DFT results

CH₂CHCHC/Mo₃Si(110) (Si-terminated) by RPBE//rev-vdW-DF2 (remark: the same calculation in rev-vdW-DF2 missed its lab check) -> E_form using CH₄ gas and H₂ gas as references 5.34 eV
gaseous bis(cyclopentadienyl)dimethylhafnium (HfCp2Me2), C atom (bonded to H, 2 C and Hf; one of 10 alike), isolated molecular species by HSE06 ΔSCF on r2SCAN+rVV10 geometries (remark: its lab check passed, but lacked some of these elements) -> C 1s binding energy (referenced to the vacuum level, calibrated to one measured line) 290.23 eV, C 1s core-level shift with respect to C bound to 4 H atoms in gaseous CH₄ -0.61 eV